With r²SCAN, we obtain for FeCd2Ag (P4/mmm, No. 123) (biaxially strained by +2% in the (001) plane) (remark: doubtful: the differences between the cells may be largely numerical noise or rounding) a lowest optical-branch frequency at the BZ center (negative for an imaginary mode) of 70.66 cm⁻¹.
Calculations on Sc4TiO8 (C2/m, No. 12) (biaxially strained by +1.5% in the (010) plane) with r²SCAN yield a lowest optical-branch frequency at the BZ center (negative for an imaginary mode) of -195.5 cm⁻¹, an average electronic part of the relative permittivity of 4.426 and a directionally averaged long-wavelength refractive index of 2.104.